First-principles data

| Compound | Case | Functional | Remark | Result |
|---|---|---|---|---|
| β-Si3N4(0001) with 6.0 OH and 6.0 NH per nm² | reaction O-H* + Ru(EtCp)(NC4H4) → O-Ru(EtCp)* + pyrrole (Ru(EtCp)(NC4H4) = (ethylcyclopentadienyl)(pyrrolyl)ruthenium), 1.50 nm² cell | r2SCAN+rVV10 | the slab has a lower form | d(Ru–O) of the new bond in the product 1.94 Å |
| isolated Cu⁰–Ge⁰ atom pair | lowest-energy state found, with respect to the isolated atoms | scalar-relativistic r2SCAN | not checked against measurements | pair potential V(r) at r = 2 Å -2.138 eV |